Computed values

## TaPtSi (Pnma)
TASK results
average DOS within approximately ±0.4 eV of the Fermi level: 0.449 states/eV per atom

## BaNb5O8 (P4/m)
PBEsol results
average DOS within approximately ±0.4 eV of the Fermi level: 0.200 states/eV per atom
Voigt–Reuss–Hill shear modulus: 97.04 GPa
Young's modulus (Voigt–Reuss–Hill average): 248.2 GPa
elastic stiffness c11: 303.1 GPa
elastic stiffness c12: 132.8 GPa
elastic stiffness c13: 75.71 GPa